First-principles data

- rhombohedral In$_{4}$As$_{3}$Sb (R3m), -0.5% isotropic strain within the (0001) plane: PET-OMAD-S (machine-learned potential) (remark: without LO-TO splitting) highest Γ-point phonon frequency 213 1/cm
- TiPd2 (I4/mmm), -3% uniaxial strain along [001], other dimensions held: DFT-HSE06 calculated bandgap energy 0.0 eV
- tetragonal SnSi$_{3}$ (P$\bar{4}$m2), uniaxially strained by +1.5% along [100]: PET-MAD-S 1.6 (machine-learned potential) energy difference ΔE with respect to the unstrained lattice 1.586 meV atom⁻¹, applied uniaxial stress (σ > 0 for tension) 1.516 GPa
- CdBePH (P3m1): r2SCAN+D3(BJ) density of states within about 0.2 eV of the Fermi energy 0.134 states/eV per atom
- tetragonal CuNb$_{2}$Sb$_{3}$ (P$\bar{4}$m2), uniaxially strained by +0.75% along [001]: DFT-r2SCAN density of states within about 0.2 eV of the Fermi energy 0.557 states/eV per atom, energy difference ΔE with respect to the unstrained lattice 0.683 meV atom⁻¹, applied uniaxial stress (σ > 0 for tension) 1.371 GPa
- CdSiN2 (I-42d): ωB97X calculated bandgap energy 8.0 eV
- orthorhombic Cs$_{2}$GeP$_{2}$ (Ibam): DFT-HSE06 (remark: without LO-TO splitting) highest Γ-point phonon frequency 364 1/cm
- cubic WCr$_{2}$ (Fd$\bar{3}$m): PBEsol+DMFT largest long-lived d-shell local moment in the paramagnetic state 0.264 Bohr magnetons, max. instantaneous d moment 1.942 Bohr magnetons, quasiparticle mass renormalisation 1.175
- wurtzite magnesium selenide, +1.5% axial strain along [11$\bar{2}$0] at fixed cross-section: mTASK calculated direct band gap 5.716 eV; vs expt.: unstrained MgSe (zinc blende, F-43m): band gap 4.05 eV (300 K)
- cubic LiZrIrGe (F$\bar{4}$3m): mTASK electron effective mass m* 0.44 m_0
- triclinic CuAgS$_{4}$O$_{10}$ (P$\bar{1}$): rVV10 formation energy from the elements -1.0 eV atom⁻¹
- monoclinic Li$_{3}$BrICl (Cc), under biaxial strain of +1.5% in the (100) plane, other dimensions fixed: DFT-r2SCAN (remark: without LO-TO splitting) highest Γ-point phonon frequency 351 1/cm
- Cd3STeSe (Cm, #8): HISS electron effective mass m* 0.14 m_0
- Ta3Ni (Pm-3n): DFT-PBEsol bulk modulus 218 GPa
- trigonal MgPbSe$_{2}$ (P$\bar{3}$m1): vdW-DF-cx atomic volume 25 Å3/atom
- orthorhombic AuGaSSe (I2$_{1}$2$_{1}$2$_{1}$): DFT (LDA) formation energy from the elements -0.4 eV atom⁻¹